Crystal & Space group & Case & Functional & Remark & Result \\
\hline
interstitial C in the subsurface region of the Al-terminated γ-TiAl (110) surface & - & indices of the four-atom cell, 1.5 C atoms/nm², most stable site 2.15 to 5 Å deep & BEEF-vdW on rescaled rev-vdW-DF2 geometries & the same calculation in rev-vdW-DF2 missed its lab check on pure metals & C incorporation energy referenced to gaseous CH4 minus 2 H2 (negative means exothermic) 0.73 eV; ΔE vs. C(ads) -0.61 eV \\
hydroxylated α-cristobalite SiO2(101) (single silanols, 4.9 OH/nm²) & - & band of the Ge-O stretch of OH bonded to Ge (one mode per cell) at the reacting site before the step Ge-O-H* + HfCl4 → Ge-O-HfCl3* + HCl (earlier: GeCl4 binds at O-H and loses Cl as HCl, then H2O replaces the grafted group's Cl with OH, releasing HCl (three times)), in-plane cell area of 1.6 nm² & GGA-PBEsol & not checked against measurements; rough, from few k-points & sum of the two in-plane components of the infrared intensity per cell 15 km/mol \\
SiH2I on the Co/Si-terminated (100) surface of CoSi at an initial CO coverage of 3.4 nm⁻² & - & in-plane cell area 1.17 nm² & RPBE//rev-vdW-DF2 & the same calculation in rev-vdW-DF2 missed its lab check on clean surfaces & formation energy w.r.t. SiH4(g) + HI(g) + H2(g) -1.77 eV; change in adsorbate binding energy from the clean surface (positive = weakened, negative = strengthened) 0.01 eV \\
monoclinic HfO2 & P21/c & N on O's site next to Nb on Hf's site, charge +1, spin 1/2, on the O site with 3 Hf at a mean 2.08 Å, about C1 symmetry & DD-PBE0 on HSE06 geometries & this charge is never the stable one & net unpaired spin on all hafnium atoms combined 0.00 electrons; net unpaired spin on all nitrogen atoms combined 0.83 electrons; net unpaired spin on all niobium atoms combined -0.02 electrons; net unpaired spin on all oxygen atoms combined 0.20 electrons \\
amorphous In-Ga-Zn-O (In:Ga:Zn = 2:3:1) & - & In atom (neighbours O at 2.06, 2.07, 2.09 and 2.09 Å; H at 1.86 Å; nearest metal Ga at 3.21 Å; 1.86 Å from the defect) at interstitial H (charge -1; as H on metal; nearest metals In at 1.9 Å, In at 2.0 Å, Ga at 2.7 Å, In at 3.1 Å and Zn at 3.2 Å) & LAK ΔSCF on r2SCAN geometries & not checked against measurements; a learned potential made the glass; usually not the lowest form at this charge; includes a lasting rearrangement of the glass; without the cell's charged background, about 0.2 eV higher per unit of positive charge & In 3d core-level binding energy shift relative to the In average in the defect-free film -0.47 eV \\
Al7BN8 & Cm & vanadium atom occupying a B lattice site, alloy with ordered site occupancies & HSE & this method missed its lab check on levels & photoluminescence linewidth at 300 K for recombination of a conduction-band electron with the defect in charge state +1 0.69 eV \\
TiO2:In (rutile, 2 In_Ti + 1 V_O in 16 f.u.) & - & lowest-energy configuration found, relaxed to zero stress, space group P1, ideal rutile axes with a ≤ b, single domain at 0 K and constant strain & LDA & the same calculation in r2SCAN+rVV10 missed its lab check; the rutile cell can't hold a distortion that may lower it; undoped rutile TiO2 comes out much too soft & isotropic average of the static dielectric tensor 90.6; εa(0) 57.5; static permittivity εb 57.4; static dielectric constant along c 157 \\
SnO2 in the amorphous state & - & reaction Sn-O + HBr → Sn-Br + H-O of one molecule with one Sn-O bond, at a typical 2.05 Å bond making Sn–O–Sn angles of 102° and 130°, target Sn bonded to 6 O, leaving O to 3 Sn & r2SCAN+rVV10 & barely checked against measurements; a learned potential made the glass; other bonds change too; probably about 0.2 eV too low, to judge by coupled cluster on molecules; the search is unsure in glasses with a metal & activation barrier ΔE‡ referenced to the molecule's most stable precursor state at the bond 0.08 eV \\
bare (111)-oriented copper surface & - & Pt atom (in C8H13Pt; bonded to 7 C, and to 3 Cu of the surface) of the adsorbed product of the step Pt(MeCp)Me3 → Pt(MeCp)Me2* + Me*, θ = 1.14 nm⁻² & PBEsol ΔSCF on r2SCAN+rVV10 geometries & not checked against measurements; the product may have lower forms; less sure for a transition metal in a compound & core-level Pt 4f7/2 binding-energy shift (relative to Pt bonded to 8 C in gaseous Pt(MeCp)Me3, after adding the adsorbate-free surface's work function) -1.38 eV \\
monoclinic gallium sesquioxide & - & Os atom occupying a Ga lattice site, charge +2, spin 3/2, on the Ga site with 6 O at a mean 2.00 Å, about Cs symmetry, nucleus: Ga with 4 O at 1.82 to 1.92 Å, 3.39 Å from the atom with the most spin & r2SCAN on HSE06 geometries & the isotropic part lacks core polarization; in a test radical the isotropic part was over 25% off the all-electron value & ⁶⁹Ga isotropic hyperfine coupling 11.8 MHz; Ga-69 dipolar hyperfine constant A_dip (A∥ = A_iso + 2A_dip) 1.33 MHz \\
CuAu-ordered GaAlAs2 & P-4m2 & Rh atom occupying an Al lattice site, alloy with ordered site occupancies & r2SCAN with HSE06 band edges & less sure for a partly filled d or f shell; a charge may not be stable & (+/2+) defect level above the top of the valence band 0.25 eV; (+/2+) defect level below the bottom of the conduction band 1.60 eV; (2-/-) defect level above the top of the valence band 1.79 eV; (2-/-) defect level below the bottom of the conduction band 0.06 eV \\
interstitial O near the interface of amorphous HfO2 on amorphous In2O3 & - & 0.0 Å into the amorphous HfO2 from interface 1, bonded to 1 Hf + 2 O at charge +2, bonded to 2 Hf + 1 In at charge -2 & HSE & one site in one model; one charge is only metastable; not converged with the cell's size; this method missed its lab check; includes rebonding & ΔQ = (Σ mi ΔR_i²)^½ between charge states 0 and -1 19.4 amu^½ Å \\
V adatom on free-standing 1L 1H-MoSe2 with a MoSe6 nanopore (one Mo and all six Se bonded to it absent) & - & adatom binding site, substrate supercell of 74 atoms & r2SCAN+rVV10 & - & HOMO energy relative to the vacuum level on the atom's side -5.28 eV; LUMO energy relative to the vacuum level on the atom's side -4.96 eV \\
4H-carborundum & P6_3mc & pair made of an O atom occupying a C lattice site and a H interstitial, 4H polytype, charge -1, on the C site with 4 Si at 1.89 Å, atom: Si with 1 H at 1.63 Å, 1 O at 1.70 Å and 3 C at 1.86 to 1.94 Å, 1.6 Å from the defect & HSE06 ΔSCF on r2SCAN geometries & such values missed their lab check; the frozen core may make Si's shifts 10 to 20% too large & Si 2p XPS chemical shift vs. the equivalent site in the defect-free crystal 0.03 eV; Si 2p core-level binding energy shift relative to the average over Si sites in the perfect crystal 0.05 eV \\
MnCl2(s) & R-3m & etch reaction MnCl2(s) + CH3COOH(g) → MnCl(CH3COO)(g) + HCl(g) & r2SCAN+rVV10 & - & overall energy of reaction per atom etched 2.45 eV \\
Mg at the Rh/TaN coincidence phase boundary, (111) plane of Rh against the Ta-terminated (0001) plane of WC-type TaN & - & area per solute 1.00 nm², supercell with 16:13 surface cells, rotation angle 13.9°, in-plane strains in TaN of 1.5% and 1.5% & r²SCAN & not checked against measurements; an idealized interface, with no sites tried inside the TaN & minimum segregation energy over all sites, relative to a substitutional site in bulk Rh (negative if bound) -0.13 eV \\
α-gallium mononitride & - & pair made of a Cd atom occupying a Ga lattice site and a Mn atom occupying a Ga lattice site, charge-state-specific ground-state geometry & DD-r2SCAN & not checked against measurements & Ω_rel at q = 0 7.7 Å3; slope of the defect formation energy versus biaxial strain in the (001) plane (tensile positive) for charge state 0 -195 meV/%; strain derivative of the defect formation energy for uniaxial stress along [100] (tensile strain positive), charge state 0, minimum over defect orientations -104 meV/%; strain derivative of the defect formation energy for uniaxial stress along [100] (tensile strain positive), charge state 0, maximum over defect orientations -46 meV/% \\
Ga dangling bond (backed by three N) with the Ga replaced by Ge, near the interface of SiO2 on the polar faces of Al0.25Ga0.75N & - & interface 1: metal-face Al0.25Ga0.75N(0001)/SiO2, 0.5 Å into Al0.25Ga0.75N & HISS & one site in one model; a metastable level in HSE06; includes a wider rearrangement of the stack; the carrier is trapped on other atoms nearby; the same calculation in HSE06 missed its lab check & 0/-1 CTL relative to the Al0.25Ga0.75N VBM 4.40 eV \\
Pt2Si & I4/mmm & rearranged defect that began as N on Pt's site & RPBE & not checked against measurements; a host atom left its site as it relaxed & relative formation energy of N (most stable site = 0) under extreme Pt-rich conditions, at which a native defect forms at no energy cost 0.21 eV; relative formation energy of N (most stable site = 0) under extreme Si-rich conditions, at which a native defect forms at no energy cost 0.00 eV; ΔEf relative to the most stable N site (midpoint chemical potentials) 0.00 eV \\
zircon-type ZrSiO4 & - & H interstitial, charge 0, spin 1/2, about C1 symmetry, nucleus: Zr with 8 O at 2.16 to 2.34 Å and 1 H at 2.53 Å, with the most spin & HSE & not checked against measurements; this charge is never the stable one & ⁹¹Zr nuclear quadrupole coupling constant (NQCC) -52.0 MHz; EFG asymmetry (Vxx − Vyy)/Vzz 0.47 \\
MgO & Fm-3m & N migration by the vacancy mechanism, path: the lowest for long-range travel, on O's site, paired with a vacancy of O, charge -1 & r²SCAN & a rival form or path lies close; not checked against measurements & lowest principal value of the elastic dipole difference, saddle point minus orientation-averaged ground state (positive = expansive) 2.9 eV; intermediate principal value of the saddle-point elastic dipole tensor relative to the orientation-averaged ground state (positive = expansive) 3.6 eV; ΔP_max, largest principal elastic dipole of the transition state after subtracting the orientation-averaged ground-state dipole (positive for dilatation of the crystal) 21.8 eV \\
zinc blende GaN with Be on 8.33% of the cation sites and Sn on 8.33% of the cation sites & - & stress-free, one quasi-random Ga40Be4Sn4N48 cell & LDA & the same calculation in HSE06 missed its lab check & computed band-gap energy (counting any defect levels) 1.6 eV \\
amorphous InGaZnO4 of low density (5.24 g/cm³) & - & Ga atom (neighbours O at 1.84, 1.85 and 1.85 Å; H at 1.67 Å; nearest metal Zn at 2.86 Å; 1.67 Å from the defect) at an O vacancy holding one H (charge 0; as H on metal; the missing O was bonded to 2 Ga and 1 Zn; nearest metals Ga at 2.1 Å, Ga at 2.5 Å, Zn at 2.7 Å, Ga at 3.4 Å and In at 3.4 Å) & LAK on r2SCAN geometries & a learned potential made the glass; this form is never the stable one in HSE06 & local s spin magnetization inside the PAW sphere 0.016 electrons; α minus β p-electron population in the atom's PAW sphere 0.022 electrons; nd↑ − nd↓ in the atom's PAW sphere 0.003 electrons \\
EtOH adsorbed on bare Si(111), with adatoms and rest atoms (2×2) & - & coverage 0.65 per nm², intact & rev-vdW-DF2//r2SCAN+rVV10 & the same calculation in r2SCAN+rVV10 missed its lab check & binding energy to the surface (negative if bound) -0.55 eV \\